With r2SCAN+U shifted to the HSE06 gap, we obtain for K4MnMo4O15 (P-3, #147) a photon energy at which the direct absorption coefficient reaches 1 μm⁻¹ of 4.04 eV, a calculated absorption onset relative to the band gap of 0.00 eV, a photon energy at which the direct absorption coefficient reaches 10 μm⁻¹ of 4.42 eV, an absorption coefficient at 589 nm from direct transitions of 0.00 per μm and an ideal solar cell efficiency for a 0.5 μm thick absorber with direct absorption only of 0.0 %. Calculations on K3LuSb2O6 (P-3m1, #164) with r2SCAN shifted to the HSE06 gap yield a photon energy at which the direct absorption coefficient reaches 1 μm⁻¹ of 4.23 eV, a calculated absorption onset relative to the band gap of 0.52 eV, a photon energy at which the direct absorption coefficient reaches 10 μm⁻¹ of 4.40 eV, an absorption coefficient at 589 nm from direct transitions of 0.00 per μm and an ideal solar cell efficiency for a 0.5 μm thick absorber with direct absorption only of 0.0 %.